Calculated properties

crystal, system, functional, remark, binding energy offset of the hafnium 4f7/2 photoemission peak from the substrate's own peak [eV]
clean monoclinic HfO2(001) slab, "surface Hf atom (bonded to 5 O, and to C of the adsorbate; 0.8 Å below the adsorbate-free surface's top heavy atom) beside intact adsorbed AlMe3, adsorption density 0.95 nm⁻²", PBEsol ΔSCF on r2SCAN+rVV10 geometries, "its lab check passed, but had no case like this; the surface is metastable, as it has a lower form; at best metastable, as a reacted form is lower; less sure for a transition metal in a compound", 0.10